Calculated properties

Crystal & System & Theory & Remark & Result \\
\hline
the reaction Si3H8* + F* → SiH3SiH2SiH2* + HF* on Si-terminated Mo3Si(110) precovered with 14.8 F per nm² & 1.35 nm² cell & rev-vdW-DF2 & the layer has a lower arrangement that the search missed; the barrier may be too high, as the path starts above the reactants' lowest state; the surface itself rearranges; the layer rearranges into a higher form than its reference, and a lower one may exist; may include a further rebuilding of the surface & Si-H distance in the transition state (breaking bond) 2.04 Å; H-F distance in the transition state (forming bond) 1.24 Å; magnitude of the transition state's imaginary frequency (rigid slab) 1104 cm-1; net Bader charge on the adsorbate in the transition state -0.38 e; zero-point correction to the forward barrier -0.05 eV \\
the reaction SiH3CH3* → SiH2CH3* + H* on Co/Si-terminated CoSi(100) precovered with 2.6 acac per nm² & 1.56 nm² cell, acac: acetylacetonate & rev-vdW-DF2 & - & Si-H distance in the transition state (breaking bond) 2.13 Å; magnitude of the transition state's imaginary frequency (rigid slab) 385 cm-1; net Bader charge on the adsorbate in the transition state -0.08 e; zero-point correction to the forward barrier -0.07 eV \\
H loss from SiH2I* to give SiHI* and H* on the Si-terminated (210) facet of HfSi (axis convention b < c < a) & - & rev-vdW-DF2 & the barrier may be far too high, as the path may not begin at the reactant's lowest pose & Si-H distance in the transition state (breaking bond) 2.00 Å; magnitude of the transition state's imaginary frequency (rigid slab) 761 cm-1; net Bader charge on the adsorbate in the transition state -0.68 e; zero-point correction to the forward barrier -0.07 eV \\
Si3H8* → SiH3SiH2SiH2* + H* on a NiSi(111) slab (Ni/Si-terminated) with a preadsorbed EtCp coverage of 1.9 nm⁻² & supercell area of 1.54 nm² & rev-vdW-DF2 & a lower path, on which other bonds change too, may exist & Si-H distance in the transition state (breaking bond) 1.62 Å; magnitude of the transition state's imaginary frequency (rigid slab) 255 cm-1; net Bader charge on the adsorbate in the transition state -0.46 e; zero-point correction to the forward barrier -0.05 eV \\
Si2H6* decomposition to SiH3SiH2* and H* on the (211) face of iridium carrying 1.6 acetylacetonate groups per square nanometer & 1.82 nm² cell, acac: acetylacetonate & rev-vdW-DF2 & the layer has a lower arrangement that the search missed; the search may have missed a lower arrangement of the layer; the saddle is mainly another motion than the bond's breaking; a reactant or product has no intact minimum & Si-H distance in the transition state (breaking bond) 1.52 Å; magnitude of the transition state's imaginary frequency (rigid slab) 17 cm-1; net Bader charge on the adsorbate in the transition state 0.03 e; zero-point correction to the forward barrier -0.02 eV \\